Calculated properties

| Crystal | Symmetry | Case | Theory | Remark | Result |
|---|---|---|---|---|---|
| loss of one I atom from adsorbed MoO₂I₂ to the Mo(111) surface, leaving MoO₂I* and I* | - | - | optB88-vdW//rev-vdW-DF2 | the same calculation in rev-vdW-DF2 missed its lab check; it probably has a faster way to split | transition-state level on the energy profile, with the gas-phase reactant as zero -6.65 eV |
| amorphous In-Ga oxide (In:Ga = 1:5) | - | O atom (bonded to 1 In and 2 Ga; 3.76 Å from the defect) at interstitial H (charge +1; as a hydroxyl; nearest metals Ga at 2.4 Å, Ga at 2.5 Å, In at 2.5 Å, Ga at 2.7 Å and Ga at 3.3 Å) | HSE06 on r2SCAN geometries | such values missed their lab check; a learned potential made the glass | nuclear quadrupole coupling constant C_Q of ¹⁷O 5.51 MHz |
| amorphous gallium-zinc oxide (1:2 Ga:Zn) | - | H on metal at interstitial H (charge -1) | LAK on r2SCAN geometries | such values missed their lab check, which had only other elements; a learned potential made the glass; some sites include a lasting rearrangement of the glass; most sites probably have a lower form | site-averaged ²H NMR quadrupolar coupling magnitude C_Q (29 sites) 0.066 MHz; min abs(C_Q) for ²H over 29 sites 0.039 MHz; max. absolute ²H QCC (C_Q, 29 sites) 0.085 MHz; 1σ dispersion in the magnitude of C_Q (e²qQ/h) for ²H over 29 sites 0.013 MHz; mean abs(C_Q) of ²H over 3 sites coordinated by 1 Ga 0.081 MHz; average absolute quadrupolar coupling constant C_Q of H-2, 7 sites bonded to 1 Ga and 1 Zn 0.072 MHz |
| bare MgO(100) | - | F atom (in C4F5; bonded to C; F-C 1.31 Å; one of 2 alike) of reacted hexafluorobutadiene (split into C4F5 (on Mg and O) and F (on Mg)), coverage 0.71 per nm² | HSE06 ΔSCF on r2SCAN+rVV10 geometries | not checked against measurements; other products may be lower | F 1s binding energy shift with respect to the F–C (1.31 Å) F of the free C₄F₆ molecule -1.62 eV |
| amorphous In-Ga oxide (In:Ga = 1:2) | - | O atom (bonded to 1 In and 2 Ga; 2.58 Å from the defect) at interstitial H (charge -1; as a hydroxyl; nearest metals In at 2.5 Å, In at 2.5 Å, Ga at 2.5 Å, Ga at 2.6 Å and In at 2.6 Å) | r2SCAN meta-GGA | not checked against measurements; a learned potential made the glass; metals trap two of the electrons, and in HSE06 such forms are almost never as stable as charge +1; without the cell's charged background, about 0.2 eV higher per unit of positive charge; with the core hole its sign may differ | O 1s binding energy shift in the initial-state approximation, relative to the O mean in the pristine film -0.36 eV; initial-state oxygen 1s core-electron binding energy minus that of the same atom without the defect -0.38 eV |
| monoclinic Ga₂O₃ | - | Se at the O position (SeO), 4-coordinate O site, mean O–Ga bond length 2.01 Å, spin-only moments 1 μB (charge +5) and 0 μB (charge +4) | DD-r2SCAN | it has rearranged away from the named sites; one charge is never the lowest (negative U); an unsure charge correction; such values missed their lab check | vertical PL energy, conduction band electron captured by the defect at q = +5 2.79 eV |
| amorphous multicomponent oxide with In, Ga and Zn cations in a mole ratio of 1:2:1 | - | Ga atom (bonded to 5 O; 3.39 Å from the defect) at an O vacancy holding one H (charge -1; as H on metal; the missing O was bonded to 1 In and 2 Ga; nearest metals Ga at 1.7 Å, Ga at 2.1 Å, Ga at 2.5 Å, In at 3.2 Å and In at 3.4 Å) | HSE06 on r2SCAN geometries | such values missed their lab check; a learned potential made the glass; metals trap two of the electrons, and in HSE06 such forms are almost never as stable as charge +1; includes a lasting rearrangement of the glass | ⁷¹Ga NMR quadrupolar coupling parameter C_Q -17.5 MHz |
| wurtzite GaN | No. 186 | Be in an interstitial position adjacent to In at the Ga position (Beᵢ–In_Ga), Cs-symmetric defect, net charge +2 | PBEsol at r2SCAN's lattice | - | ⟨d(Be–N)⟩ over 3 N neighbors of the defect Be 1.669 angstrom |
| alpha-Al₂O₃ | - | Y at the Al position adjacent to C at the Al position (YAl–CAl), charge 0, spin 1/2, about C1 symmetry, nucleus: Al with 6 O at 1.78 to 2.18 Å, 3.16 Å from the atom with the most spin, mean of 2 alike | HSE06 hybrid DFT | the isotropic part lacks core polarization | ²⁷Al Fermi contact coupling A_iso 14.7 MHz; ²⁷Al anisotropic hyperfine constant b (A∥ = a + 2b) 1.38 MHz |
| monoclinic O₂Zr | No. 14 | Nb at the Zr position adjacent to Cl at the O position (NbZr–ClO), charge 0, spin 1, on the O site with 3 Zr at a mean 2.09 Å, about C1 symmetry, nucleus: O with 2 Zr at 2.04 to 2.08 Å and 1 Nb at 2.16 Å, 2.16 Å from the atom with the most spin | HSE06 hybrid DFT | - | isotropic ¹⁷O hyperfine constant A_iso 2.44 MHz; axial component of the ¹⁷O hyperfine tensor, (A∥ − A_iso)/2 -1.40 MHz; oxygen-17 quadrupole coupling constant (QCC) -1.91 MHz; η 0.59; spin density integrated over the atom's Voronoi cell 0.057 electrons; Ns↑ − Ns↓ in the atom's PAW sphere -0.001 electrons |
| otherwise H-covered InN(0001) | - | reaction C2H5* → H* + C2H4(g) (β-hydride elimination; the group's β H atom goes to the In atom that bore the alkyl) at two neighbouring top atoms (In-C2H5 and In-H), H on three top atoms in four, 1.30 nm² cell | r2SCAN+rVV10 | not checked against measurements | ΔE to the non-interacting products (reaction energy) 1.57 eV; E_rxn, adsorbed final state, no desorption 0.70 eV; E_des (product) 0.86 eV |
| intermetallic Al₃Ti | No. 139 | free-standing (112) nanofilm (thickness 2.28 nm), D0₂₂ structure, 10 atomic layers, 300 K, current along [11̄0] | r2SCAN meta-GGA | not checked against measurements; magnetic here, unlike the bulk, perhaps spuriously; functionals differ widely on its moments | Sharvin conductance per width GSh/W at a Fermi-level offset of -0.2 eV 9.83 G₀/nm; Sharvin conductance per width GSh/W at a Fermi-level offset of -0.1 eV 9.77 G₀/nm; Sharvin conductance per width GSh/W at a Fermi-level offset of +0.1 eV 7.93 G₀/nm; Sharvin conductance per width GSh/W at a Fermi-level offset of +0.2 eV 7.74 G₀/nm |
| IrO₂ (iridium oxide) | No. 136 | vacancy-assisted La migration, substitutional on the Ir site, paired with an Ir vacancy, chemical potentials limited by the elemental phases or spontaneous vacancy formation, competing compounds neglected | r2SCAN meta-GGA | this method missed its lab check; a structure wasn't relaxed in its final electronic state; diffusion in real samples may be far faster | Q with thermal equilibrium vacancies (Ir-rich limit) 7.39 eV; Q with thermal equilibrium vacancies (O-rich limit) 4.53 eV |
| oxidative addition Pt(CH₃)₂(CO)₂(g) + Si₂H₆(g) → Pt(SiH₃)₂(CH₃)₂(CO)₂(g) | - | - | transition-state theory with Eckart tunneling on r2SCAN-D4//ωB97X-D3(BJ) | the same calculation in ωB97M-V missed its lab check on rates; may be far slower at low pressure | log10(k∞/cm³ molecule⁻¹ s⁻¹) at 100 °C -27.4; log10(k∞/cm³ molecule⁻¹ s⁻¹) at 200 °C -24.8; log10(k∞/cm³ molecule⁻¹ s⁻¹) at 300 °C -23.1; log10(k∞/cm³ molecule⁻¹ s⁻¹) at 400 °C -21.9 |
| W(CH3) adsorbed on Si-terminated tetragonal WSi2(112) precovered with 14.5 Si per nm² | - | 1.24 nm² cell | r2SCAN+rVV10//rev-vdW-DF2 | the same calculation in rev-vdW-DF2 missed its lab check on clean surfaces; the surface itself rearranges; the search may have missed a lower arrangement of the layer | formation energy referenced to solid W and gas-phase CH₄ and H₂ 1.06 eV; weakening of adsorption relative to the clean surface (positive if weaker) 0.10 eV |
| gaseous PCl2(hmds) | - | name: (bis(trimethylsilyl)amino)dichlorophosphine | G0W0@ωB97X-D3(BJ)//ωB97X-D3(BJ) | not checked against measurements | binding energy of occupied level 19 counted down from the HOMO, degenerate levels counted once 22.2 eV; binding energy of occupied level 20 counted down from the HOMO, degenerate levels counted once 23.1 eV; binding energy of occupied level 21 counted down from the HOMO, degenerate levels counted once 24.5 eV; binding energy of occupied level 22 counted down from the HOMO, degenerate levels counted once 25.2 eV; binding energy of occupied level 23 counted down from the HOMO, degenerate levels counted once 27.1 eV |